Computed values

## Mn2ZrW2I14 in P1
DFT-r2SCAN results
mass density: 5.37 g/cm³
energy relative to the most stable decomposition products: 73 meV per atom
E_coh per atom: 2.96 eV per atom

## Na3VCl6 in P21/c
r2SCAN+rVV10 results
largest atomic magnetic moment: 1.73 μB
μ_0M: 0.00 T
energetic preference for ferromagnetism over the lowest-lying alternative ordering: -3 meV per magnetic atom

## LiCaF3 in R3c
DFT-HSE06 results
calculated direct band gap: 9.67 eV

## ordered MnSe0.5S0.5 in R3m
DFT-r2SCAN results
magnetization M: 0.0 Bohr magnetons per atom